[PET-MAD-S 1.6 (machine-learned potential)] Ir5Pt (P4/mmm): bulk modulus = 271 GPa
[MACE-MPA-0+D3(BJ) (machine-learned potential)] AgCdGaTe3 (Cm): lowest optical phonon at the zone centre (negative if imaginary) = 26.60 cm⁻¹
[DFT-PBEsol] MgVGe (P4/nmm), (100) surface, 7.6 Å film: surface energy = 1.65 J/m²
[PET-OMAD-S (machine-learned potential)] AgMg3Sr4 (P4/mmm): bulk modulus = 22 GPa
[r²SCAN+D3(BJ)] WMoS4 (Cmm2), sheet, 2 layers: electron affinity = 4.22 eV
[DFT-r2SCAN] AsBaCaPSn (Cmc21): volume = 29.7 Å³ per atom
[SG4] Al4NiSi2Y2 (C2/m): density of states within about 0.4 eV of the Fermi level = 0.335 states/eV per atom
[DFT-r2SCAN] AlB2-type B2Sc, strontium-on-scandium substitution (Sr_Sc), 12.5% Sr: lattice constant a = 3.175 Å, lattice constant c = 3.628 Å, mean distance from the doped site to its 12 nearest neighbours = 2.667 Å, change in volume per atom = 5.059 %
[vdW-DF-cx] Ti2Ni2GeSi (Pmc21), (010) surface, 7.0 Å film: density of states within about 0.2 eV of the Fermi level = 1.030 states/eV per atom
[DFT-r2SCAN] InPd2Zn (P4/mmm), neutral indium vacancy defect (Vac_In), 32-atom cell: mean outward shift of the defect site's first shell of neighbours = -0.033 Å, largest shift of a host atom = 0.189 Å
[DFT-r2SCAN] InMg7Sn2 (I4/mmm): lattice constant a = 4.815 Å, lattice constant c = 21.01 Å, density = 3.561 g/cm³, mean distance to the nearest neighbour = 2.963 Å, shortest distance between two atoms = 2.938 Å
[DFT-HSE06] Al8YZr3 (R3m), neutral boron interstitial (B_i), 36-atom cell, from the pure elements (remark: doubtful: it includes the strain energy of another functional's geometry): formation energy = 2.04 eV